Calculated properties

| Compound | Space group | System | Method | Remark | Result |
|---|---|---|---|---|---|
| orthorhombic Ga3 Lu5 O1 | #69 | V_{Ga}⁰ center (9-fold site), 36-atom cell, from the pure elements | rev-vdW-DF2 | doubtful: it includes the strain energy of another functional's geometry | E_f 2.56 eV |
| orthorhombic Hf1 N1 Zr2(0 1 0) surface | #71 | 4.4 Å film | LDA | - | surface energy per unit area 2.04 J/m2 |
| cubic Rh1 Sn2(1 1 1) surface | #225 | 10.9 Å film | MACE-MPA-0 (machine-learned potential) | - | surface energy per unit area 0.70 J/m2 |
| tetragonal Al1 Nb1 Zn2 | #123 | Nᵢ⁰ center, 32-atom cell | OFR2 | - | electronic density of states near the Fermi level (within about 0.4 eV) 0.291 states/eV per atom |
| tetragonal scandium monogermanide(1 0 1) surface | #141 | 7.6 Å film | AM05 | - | electronic density of states near the Fermi level (within about 0.2 eV) 0.643 states/eV per atom |
| TaPdZn2 | P4/mmm | (110) surface, 4.1 Å film | r2SCAN | doubtful: the k-mesh, or the interpolation on it, may be too coarse | electron work function 4.32 eV |
| hexagonal Ge3 Ni5 | #193 | Niᵢ⁰ center, 32-atom cell | r2SCAN | - | largest atomic shift in the host crystal 0.269 Å |
| rhombohedral As2 Ge1 Te4 | #166 | - | r²SCAN+SOC | - | calculated widest band gap in the vicinity of the Fermi level 0.219 eV; calculated gap between the highest occupied and lowest unoccupied levels 0.219 eV |